[r2SCAN molecular dynamics] bare Pt(111), one impact of a neutral 14.3 eV Xe atom, incident at 45° from the normal, on a line that passes 1.34 Å from Pt at the top and 1.03 Å from Pt at the top, slab at 0 K, depths below the host's highest atom, negative above it (remark: one trajectory, not a mean): total kinetic energy of the slab atoms after 89.4 fs = 0.67 eV, total kinetic energy of the slab atoms after 97 fs = 1.92 eV, total kinetic energy of the slab atoms after 131.4 fs = 3.53 eV, total kinetic energy of the slab atoms after 173.1 fs = 3.35 eV, total kinetic energy of the slab atoms after 213 fs = 2.11 eV, total kinetic energy of the slab atoms after 253.1 fs = 1.84 eV
[r2SCAN molecular dynamics] bare W(100) slab, one impact of a neutral 25 eV He atom, normal impact, aim point at in-plane distances of 1.87 and 1.94 Å from two outermost-layer W atoms, sample at 0 K, depths referenced to the topmost host atom, negative outward (remark: one trajectory, not a mean): total kinetic energy of the slab atoms after 66.7 fs = 0.47 eV